Calculated properties

Within rev-vdW-DF2, SiH3Br adsorbed on Si-terminated NbSi2(10-12) is found to have a nearest surface Nb distance from adsorbate Si of 2.67 Å, a d_min(Si_ads-Si_surf) of 2.72 Å, a nearest surface Nb distance from adsorbate H of 1.90 Å, a d_max(Si-H) within the adsorbate of 1.71 Å and an internal Si-Br bond length of the adsorbate of 2.32 Å.